Within PET-OMat-S (machine-learned potential), the (010) surface of Sr2CaIr (Pnma) (4.8 Å film) is found to have an E_surf of 0.37 J/m². Within HSE, molybdenum-site platinum in titanium molybdenum silicide TiMoSi (Pnma, No. 62) (1 in every 8 substituted) is found to have a density of states N(E) averaged over approximately EF ± 0.4 eV of 0.404 states/eV per atom. Within GAM, a (100)-oriented surface of CaRhSiN (P4/nmm, No. 129) (3.9 Å thin film) (remark: doubtful: it includes the strain energy of another functional's geometry) is found to have an E_surf of 1.11 J/m². Within r²SCAN+SOC, Ge substituting for Ga in V2GaC (P63/mmc) (1 in 8) is found to have a substitution energy of 0.14 eV. Yttrium-site lanthanum in yttrium iron silicide YFeSi (P4/nmm, No. 129) (1 in every 8 substituted) was studied in OFR2, where its density of states N(E) averaged over approximately EF ± 0.4 eV equals 0.833 states/eV per atom. LaO (I-43m) was studied in r²SCAN, where its lattice parameter a equals 7.475 Å, its ρ equals 4.926 g/cm3, its mean nearest-neighbour distance equals 2.353 Å and its separation of the closest pair of atoms equals 2.353 Å. Tellurium-site bismuth (site 8 of 8) in tungsten titanium molybdenum telluride W2TiMoTe8 (P3m1, No. 156) (1 in every 24 substituted) was studied in r²SCAN+rVV10, where its lattice parameter a equals 3.597 Å, its c-axis lattice parameter equals 27.95 Å, its average distance from the impurity site to the 3 nearest atoms equals 2.857 Å and its relative variation of the volume per atom equals -0.398 %. Within MACE-MPA-0 (machine-learned potential), Pt2Ni8Ga (C2/m) is found to have a bulk modulus of 200 GPa. A neutral Ge interstitial in CoNbGe2 (P4/nmm) (32-atom cell, from the pure elements) was studied in r²SCAN, where its formation energy equals 5.08 eV. Within HSE, a neutral palladium-on-hafnium antisite defect in HfPd2Au intermetallic (P4/mmm, No. 123) (supercell size: 32 atoms) is found to have a density of states N(E) averaged over approximately EF ± 0.4 eV of 0.257 states/eV per atom. Neutral interstitial palladium in Ba2Pd3AuSn4 intermetallic (P-4m2, No. 115) (supercell size: 30 atoms) was studied in optB88-vdW, where its density of states N(E) averaged over approximately EF ± 0.4 eV equals 0.508 states/eV per atom. Pb substituting for Ca in Ca3TlN (Pm-3m) (1 in 24) was studied in r²SCAN, where its density of states N(E) averaged over approximately EF ± 0.4 eV equals 0.621 states/eV per atom.